Calculated properties

Q: What does HSE06 give for a defect pair of a lanthanum atom occupying a zirconium lattice site and a tantalum atom occupying a hafnium lattice site in HfZrO₄ (HZO) (Pc) (polar orthorhombic phase, Hf and Zr in alternate (001) planes, charge +1, spin 1/2, about C1 symmetry, nucleus: O with 1 O at 2.07 Å, 2 Hf at 2.20 to 2.33 Å and 2 Zr at 2.22 to 2.27 Å, 2.07 Å from the atom with the most spin) (remark: a lower, rearranged state exists)?
A: The smallest-magnitude principal value of the ¹⁷O hyperfine tensor is -6.53 MHz, the ¹⁷O principal hyperfine coupling constant (middle by magnitude) is -6.96 MHz, the oxygen-17 hyperfine interaction tensor eigenvalue farthest from zero is -204 MHz and the core spin-polarisation contribution to A_iso(¹⁷O) is 56.3 MHz.

Task: estimate the HSE06 result for La on Hf's site in HfO2 (Pca21) (charge +2, spin 3/2, about C1 symmetry, nucleus: O with 1 O at 2.08 Å, 2 Hf at 2.09 to 2.11 Å and 1 La at 2.31 Å, 5.19 Å from the atom with the most spin) (remark: a lower, rearranged state exists; the ground state is unsure; the defect's images may have set the spin's place; the electron may be partly the host's own).
Answer: smallest-magnitude principal value of the ¹⁷O hyperfine tensor 9.12 MHz, ¹⁷O principal hyperfine coupling constant (middle by magnitude) 9.41 MHz, oxygen-17 hyperfine interaction tensor eigenvalue farthest from zero -77.3 MHz and core spin-polarisation contribution to A_iso(¹⁷O) 24.9 MHz

Q: What does HSE06 give for Ge on Al's site next to Zr on Al's site in alpha-Al2O3 (R-3c) (charge -1, spin 1/2, about C3 symmetry, nucleus: O with 4 Al at 1.81 to 2.02 Å, 4.2 Å from the atom with the most spin, mean of 3 alike)?
A: The smallest-magnitude principal value of the ¹⁷O hyperfine tensor is -3.34 MHz, the ¹⁷O principal hyperfine coupling constant (middle by magnitude) is -3.37 MHz, the oxygen-17 hyperfine interaction tensor eigenvalue farthest from zero is -4.74 MHz and the core spin-polarisation contribution to A_iso(¹⁷O) is 0.22 MHz.

Q: What does HSE06 give for a defect pair of a germanium atom occupying a silicon lattice site and a hafnium atom occupying a silicon lattice site in alpha-quartz silica (P3₂21) (charge -1, spin 1/2, about C1 symmetry, nucleus: O with 1 Si at 1.61 Å, 1 Ge at 1.96 Å and 1 Hf at 2.55 Å, 1.96 Å from the atom with the most spin) (remark: a lower, rearranged state exists)?
A: The smallest-magnitude principal value of the ¹⁷O hyperfine tensor is -107 MHz, the ¹⁷O principal hyperfine coupling constant (middle by magnitude) is -108 MHz, the oxygen-17 hyperfine interaction tensor eigenvalue farthest from zero is -180 MHz and the core spin-polarisation contribution to A_iso(¹⁷O) is 18.5 MHz.

Task: estimate the HSE06 result for a defect pair of an iron atom occupying a gallium lattice site and a lithium atom occupying a gallium lattice site in β-gallium(III) oxide (C2/m) (charge 0, spin 5/2, on the Ga site with 4 O at a mean 1.84 Å and the Ga site with 6 O at a mean 2.00 Å, about C1 symmetry, nucleus: O with 1 Fe at 1.73 Å, 1 Ga at 1.87 Å and 1 Li at 1.96 Å, 1.73 Å from the atom with the most spin).
Answer: smallest-magnitude principal value of the ¹⁷O hyperfine tensor 7.17 MHz, ¹⁷O principal hyperfine coupling constant (middle by magnitude) -7.26 MHz, oxygen-17 hyperfine interaction tensor eigenvalue farthest from zero -17.1 MHz and core spin-polarisation contribution to A_iso(¹⁷O) 3.58 MHz

Task: estimate the HSE06 result for N on O's site next to a vacancy of O in ZrSiO4 (I41/amd) (charge +2, spin 1/2, about Cs symmetry, nucleus: O with 1 Si at 1.63 Å and 2 Zr at 2.15 to 2.21 Å, 2.97 Å from the atom with the most spin, mean of 2 alike).
Answer: smallest-magnitude principal value of the ¹⁷O hyperfine tensor -0.22 MHz, ¹⁷O principal hyperfine coupling constant (middle by magnitude) -0.31 MHz, oxygen-17 hyperfine interaction tensor eigenvalue farthest from zero -3.79 MHz and core spin-polarisation contribution to A_iso(¹⁷O) 0.70 MHz

Q: What does HSE06 give for a tellurium atom occupying an oxygen lattice site in ZnO (zinc oxide) (charge +1, spin 1/2, about C1 symmetry, nucleus: O with 4 Zn at 1.94 to 2.00 Å, 3.37 Å from the atom with the most spin)?
A: The smallest-magnitude principal value of the ¹⁷O hyperfine tensor is -9.08 MHz, the ¹⁷O principal hyperfine coupling constant (middle by magnitude) is -9.18 MHz, the oxygen-17 hyperfine interaction tensor eigenvalue farthest from zero is -37.6 MHz and the core spin-polarisation contribution to A_iso(¹⁷O) is 8.10 MHz.

Q: What does HSE06 give for La on Hf's site next to La on Hf's site in HfSiO4 (I41/amd) (charge 0, spin 1, about C1 symmetry, nucleus: O with 1 Si at 1.60 Å, 1 Hf at 2.11 Å and 1 La at 2.52 Å, 7.0 Å from the atom with the most spin) (remark: the defect's images may have set the spin's place)?
A: The smallest-magnitude principal value of the ¹⁷O hyperfine tensor is 8.36 MHz, the ¹⁷O principal hyperfine coupling constant (middle by magnitude) is 8.77 MHz, the oxygen-17 hyperfine interaction tensor eigenvalue farthest from zero is -36.3 MHz and the core spin-polarisation contribution to A_iso(¹⁷O) is 12.7 MHz.